First-principles data

rev-vdW-DF2 gives a supported Cu_5 cluster on bare MgO(100) (unreacted with the surface) (remark: the same calculation in r2SCAN+rVV10 missed its lab check; the flat form isn't level) an energy of the heaped or upright form less the flat-lying form of -0.44 eV.
RPBE gives MeSH adsorbed on W(110), with half a layer of O in threefold hollows (2×1) (coverage 0.88 per nm², intact) (remark: not checked against measurements; at best metastable, as a reacted form is lower in r2SCAN+rVV10) an adsorption energy, defined as E(adsorbate/surface) − E(surface) − E(free adsorbate) of -0.21 eV.